Calculations on vacant O site in amorphous In–Ga oxide (In:Ga = 1:2) (electron chemical potential at the CBM, ½O2 as the reservoir) with HSE06 (relaxed in HSE06) (remark: a learned potential made the glass; not checked against measurements) yield a root-mean-square deviation of the formation energy from its site average, charge +2 of 0.81 eV.

Calculations on H interstitial in amorphous InGaZnO4 (electron chemical potential at the CBM, ½H2 as the reservoir) with HSE06 (remark: a learned potential made the glass; not checked against measurements) yield a root-mean-square deviation of the formation energy from its site average, charge +1 of 0.24 eV and a standard deviation σ of the site-resolved formation energies at charge -1 (hydridic H only at charge -1) of 0.31 eV.

Calculations on interstitial H in amorphous In-Zn oxide (In:Zn = 1:1) (Fermi level at the conduction band minimum, against ½H2) with HSE06 (remark: a learned potential made the glass; not checked against measurements) yield a root-mean-square deviation of the formation energy from its site average, charge +1 of 0.18 eV.

With DD-PBE0, we obtain for N_O in amorphous In-Ga-Zn-O (In:Ga:Zn = 3:1:2) (Fermi level at the CB minimum, reservoirs ½N2 and ½O2) (remark: a learned potential made the glass; not checked against measurements, and a related check on crystals missed) a root-mean-square deviation of the formation energy from its site average, charge +1 of 0.49 eV and a root-mean-square deviation of the formation energy from its site average, charge -1 of 0.48 eV.

Calculations on N_O in amorphous In-Ga-Zn-O (In:Ga:Zn = 2:1:2) (Fermi level at the CB minimum, reservoirs ½N2 and ½O2) with HSE06 (remark: a learned potential made the glass; not checked against measurements, and a related check on crystals missed) yield a root-mean-square deviation of the formation energy from its site average, charge +1 of 0.44 eV and a root-mean-square deviation of the formation energy from its site average, charge -1 of 0.28 eV.

Calculations on substitutional hydrogen on an oxygen site, H_O, in amorphous indium gallium zinc oxide (In:Ga:Zn = 5:1:6) (Fermi level at the CB minimum, reservoirs ½O2 and ½H2) with DD-PBE0 (remark: a learned potential made the glass; not checked against measurements) yield a root-mean-square deviation of the formation energy from its site average, charge +1 of 0.29 eV.

Calculations on interstitial chlorine in amorphous indium gallium oxide (In:Ga = 1:1) (electron chemical potential at the CBM, ½Cl2 as the reservoir) with HSE06 (relaxed in HSE06) (remark: a learned potential made the glass; not checked against measurements) yield a root-mean-square deviation of the formation energy from its site average, charge -1 of 0.43 eV.

Calculations on H interstitial in amorphous In-Ga-Zn-O (In:Ga:Zn = 1:1:4) (electron chemical potential at the CBM, ½H2 as the reservoir) with HSE06 (relaxed in HSE06) (remark: a learned potential made the glass; not checked against measurements; some of its traps are shallow in r2SCAN, and may ionise in a larger cell) yield a root-mean-square deviation of the formation energy from its site average, charge -1 of 0.43 eV.

Calculations on an O vacancy holding one H in amorphous In2O3 (Fermi level at the conduction band minimum, against ½O2 and ½H2) with DD-PBE0 (remark: a learned potential made the glass; not checked against measurements) yield a root-mean-square deviation of the formation energy from its site average, charge +1 of 0.32 eV.

Calculations on F interstitial in amorphous In-Ga-Zn-O (In:Ga:Zn = 2:3:1) (electron chemical potential at the CBM, ½F2 as the reservoir) with HSE06 (remark: a learned potential made the glass; not checked against measurements) yield a root-mean-square deviation of the formation energy from its site average, charge -1 of 0.31 eV.

With DD-PBE0, we obtain for Cl on O's site in amorphous In-Ga-Zn oxide (In:Ga:Zn = 2:2:1) (Fermi level at the conduction band minimum, against ½Cl2 and ½O2) (remark: a learned potential made the glass; not checked against measurements) a root-mean-square deviation of the formation energy from its site average, charge +1 of 0.77 eV.

With DD-PBE0, we obtain for F interstitial in amorphous In-Ga-Zn-O (In:Ga:Zn = 10:1:1) (electron chemical potential at the CBM, ½F2 as the reservoir) (remark: a learned potential made the glass; not checked against measurements) a root-mean-square deviation of the formation energy from its site average, charge -1 of 0.33 eV.

With DD-PBE0, we obtain for Cl interstitial in amorphous In-Ga-Zn-O (In:Ga:Zn = 1:1:2) (electron chemical potential at the CBM, ½Cl2 as the reservoir) (remark: a learned potential made the glass; not checked against measurements) a root-mean-square deviation of the formation energy from its site average, charge -1 of 0.29 eV.

Calculations on F_O in amorphous In-Ga-Zn-O (In:Ga:Zn = 1:4:1) (Fermi level at the CB minimum, reservoirs ½F2 and ½O2) with r²SCAN (remark: a learned potential made the glass; not checked against measurements) yield a root-mean-square deviation of the formation energy from its site average, charge +1 of 0.40 eV.

With HISS, we obtain for an O vacancy holding one H in amorphous In-Sn-Zn oxide (In:Sn:Zn = 3:1:2) (Fermi level at the conduction band minimum, against ½O2 and ½H2) (remark: a learned potential made the glass; not checked against measurements; some of its traps are shallow in r2SCAN, and may ionise in a larger cell) a root-mean-square deviation of the formation energy from its site average, charge -1 of 0.83 eV.

With HSE06, we obtain for F_O in amorphous In-Ga-Zn-O (In:Ga:Zn = 2:1:3) (Fermi level at the CB minimum, reservoirs ½F2 and ½O2) (remark: a learned potential made the glass; not checked against measurements) a root-mean-square deviation of the formation energy from its site average, charge +1 of 0.48 eV.